Simulation summary

compound & system & theory & remark & result \\
\hline
B absorbed interstitially just under the Al-terminated NiAl(100) surface & 1.5 B atoms/nm², most stable site up to 2.15 Å deep & rev-vdW-DF2 & a host atom moved far off its site; metastable, as a structure with a displaced host atom lies lower & height of B above the clean surface's top atoms -2.06 Å; distance from B to the nearest Ni 1.99 Å; distance from B to the nearest Al 2.13 Å; Bader charge of B -1.72 e \\
atomic B on the Cu(110) surface & 1.8 B atoms/nm², most stable site & rev-vdW-DF2 & - & height of B above the clean surface's top atoms 0.60 Å; distance from B to the nearest Cu 2.01 Å; Bader charge of B -0.20 e \\